LDA run on Sn2HfSiO8 (space group C2/m) finished: volume = 10.7 Å³ per atom